We ran SOGGA on Cu2MoCl6 (space group R-3) and found that its calculated electronic band gap is 0.00 eV.
When WCo3Ni4 (space group I4/mmm) is calculated with EAM (force field), the average volume per atom is 11.5 Å3/atom.
We ran DFT-LDA on MgCdS2 (space group P4/mmm) (on the lattice of MgCdSe2) and found that its modulus of rigidity (Hill average) is 29.50 GPa, its modulus of elasticity (Hill average) is 72.90 GPa, its elastic constant C11 is 92.49 GPa, its elastic constant C12 is 11.92 GPa, its elastic constant C13 is 33.29 GPa and its elastic constant C33 is 71.50 GPa.
When W4SO7 (space group R3) is calculated with DFT (PBEsol), the average volume per atom is 10.7 Å3/atom.
We ran r2SCAN meta-GGA on IrCo5Al6 (space group Cmmm) and found that its Debye characteristic temperature from elastic data is 603.0 K.
We ran HSE06 hybrid DFT on Y2TaN3O (space group Immm) and found that its formation energy is -1.82 eV per atom.
We ran PET-OMat-S (machine-learned potential) on La2NiLiSn4 (space group Amm2) and found that its lowest ω_opt(Γ) (< 0 if imaginary) is 21.42 cm⁻¹.
When SnVMoS6 (space group P3m1) (under 3 GPa) is calculated with rev-vdW-DF2, the total magnetic moment per atom is 0.11 μB/atom.
We ran DFT (PBEsol) on SrPbHf2O6 (space group Imm2) ((100) biaxial strain, ε = +0.75%) and found that its optical transition energy (median) is 6.719 eV, its strain energy per atom is 1.433 meV/atom and its ⟨σ∥⟩ (tension positive) is 2.480 GPa.
We ran vdW-DF-cx on YFeIn (space group C2/m) and found that its total magnetic moment per atom is 0.54 μB/atom.
When UPd2Sn2 (space group I4/mmm) is calculated with PBEsol+SOC, the density of states N(E) averaged over approximately EF ± 0.4 eV is 1.582 states/eV per atom, the largest atomic spin magnetic moment is 2.034 μ_B and the magnitude of the largest atomic orbital magnetic moment is 3.404 μ_B.
When SmLiO2 (space group R-3m) is calculated with DFT (PBEsol), the total magnetic moment per atom is 1.25 μB/atom.
We ran DFT (PBEsol) on NbFeIrNi (space group Pmmm) (120° spin spiral) and found that its density of states N(E) averaged over approximately EF ± 0.4 eV is 0.777 states/eV per atom, its largest atomic spin magnetic moment is 1.431 μ_B and its relative energy ΔE (FM start = 0) is 56.43 meV per Fe atom.
When CoPdSi2 (space group P4mm) is calculated with DFT (PBEsol), the incompressibility is 192 GPa.
When Sn2CdO3 (space group P2_1/m) is calculated with vdW-DF-C09 (remark: doubtful: it includes the strain energy of another functional's geometry), the formation energy is -1.24 eV per atom.
We ran r2SCAN meta-GGA on IrRu8 (space group I4/mmm) and found that its density of states N(E) averaged over approximately EF ± 0.2 eV is 0.999 states/eV per atom, its modulus of rigidity (Hill average) is 216.0 GPa, its modulus of elasticity (Hill average) is 534.5 GPa, its elastic constant C11 is 665.9 GPa, its elastic constant C12 is 113.3 GPa and its elastic constant C13 is 238.7 GPa.